Simulation summary

We ran r²SCAN on Sr2ZnAl (Amm2) and found that its E_form is -0.2 eV per atom.
When ZnPtNi4 (Cmmm, No. 65) is calculated with r²SCAN, the E_form is -0.1 eV per atom.
When Au2AgPd4 (P1, No. 1) is calculated with r²SCAN, the E_form is -0.1 eV per atom.
When PtTi2P2 (P6_3/mmc, No. 194) is calculated with r²SCAN, the E_form is -1.0 eV per atom.
When GdSeF (P4/nmm, No. 129) is calculated with r²SCAN, the E_form is -3.2 eV per atom.
We ran r²SCAN on Zn5MgBa6 (Cmmm, No. 65) and found that its E_form is -0.1 eV per atom.
When Ag3Pd12Rh (P4/mmm, No. 123) is calculated with r²SCAN, the E_form is 0.0 eV per atom.
We ran r²SCAN+rVV10 on AlC3N3Cl6 (P-1, No. 2) and found that its E_form is -0.6 eV per atom.
When Ag9Ge2O8I (C2/m, No. 12) is calculated with r²SCAN, the E_form is -0.7 eV per atom.
We ran r²SCAN on Eu5O4(SeO3)2Br3 (C2/m) and found that its E_form is -2.3 eV per atom.
When GaPt2Mg3Y3 (P-62m, No. 189) is calculated with r²SCAN, the E_form is -0.8 eV per atom.
When CaAu2Ga5 (C2/m) is calculated with r²SCAN, the E_form is -0.4 eV per atom.